Simulation summary

At the r2SCAN level, ScInTe3 [Cmc21] shows a r2SCAN λ$_{ep}$ at 0.05 e⁻/atom doping of 0.24, a logarithmic average phonon frequency ω$_{log}$ at a doping of 0.05 electrons per atom in r2SCAN of 9.3 meV, a r2SCAN superconducting transition temperature from anisotropic theory with 0.05 added electrons per atom of 0.0 K and a T$_c$ at 0.05 e/atom electron doping (r2SCAN) of 0.0 K. According to r2SCAN, Bi2O2Te [I4/mmm] has a r2SCAN λ$_{ep}$ at 0.05 e⁻/atom doping of 0.363, a logarithmic average phonon frequency ω$_{log}$ at a doping of 0.05 electrons per atom in r2SCAN of 12.2 meV, a r2SCAN superconducting transition temperature from anisotropic theory with 0.05 added electrons per atom of 0.3 K and a T$_c$ at 0.05 e/atom electron doping (r2SCAN) of 0.3 K. At the r2SCAN level, Sb$_4$SiTe$_7$ [P$\bar{3}$m1] shows a r2SCAN λ$_{ep}$ at 0.05 e⁻/atom doping of 1.29, a logarithmic average phonon frequency ω$_{log}$ at a doping of 0.05 electrons per atom in r2SCAN of 7.1 meV, a r2SCAN superconducting transition temperature from anisotropic theory with 0.05 added electrons per atom of 9.0 K and a T$_c$ at 0.05 e/atom electron doping (r2SCAN) of 8.8 K. According to r2SCAN, Bi$_2$Se$_3$ [Pnma] has a r2SCAN λ$_{ep}$ at 0.05 e⁻/atom doping of 0.77, a logarithmic average phonon frequency ω$_{log}$ at a doping of 0.05 electrons per atom in r2SCAN of 7.4 meV, a r2SCAN superconducting transition temperature from anisotropic theory with 0.05 added electrons per atom of 3.6 K and a T$_c$ at 0.05 e/atom electron doping (r2SCAN) of 3.5 K. At the r2SCAN level, α-GeSe [Pnma] (remark: the doped crystal may be unstable) shows a r2SCAN λ$_{ep}$ at 0.05 e⁻/atom doping of 0.59, a logarithmic average phonon frequency ω$_{log}$ at a doping of 0.05 electrons per atom in r2SCAN of 10.7 meV, a r2SCAN superconducting transition temperature from anisotropic theory with 0.05 added electrons per atom of 2.6 K and a T$_c$ at 0.05 e/atom electron doping (r2SCAN) of 2.5 K. According to r2SCAN, ZrNbO$_4$ [C2/m] has a r2SCAN λ$_{ep}$ at 0.05 e⁻/atom doping of 0.53, a logarithmic average phonon frequency ω$_{log}$ at a doping of 0.05 electrons per atom in r2SCAN of 25.9 meV, a r2SCAN superconducting transition temperature from anisotropic theory with 0.05 added electrons per atom of 4.4 K and a T$_c$ at 0.05 e/atom electron doping (r2SCAN) of 4.0 K.